Computed values

Task: estimate the SevenNet-l3i5 (machine-learned potential) result for ZrGeSiO6 in #3.
Answer: lowest optical phonon at the zone centre (negative if imaginary) -82.95 cm⁻¹

Q: What does HSE06 give for BaPb3Al2Nb2O12 in #107?
A: The calculated band gap is 2.10 eV.

Task: estimate the SevenNet-0+D3(BJ) (machine-learned potential) result for GaAlAs2 in #156 (+1% isotropic strain within the (0001) plane).
Answer: lowest optical phonon at the zone centre (negative if imaginary) 73.22 cm⁻¹

Task: estimate the PBEsol result for Bi2WO6 in #64 (remark: doubtful).
Answer: hole mass (harmonic mean over directions) 1.886 m_e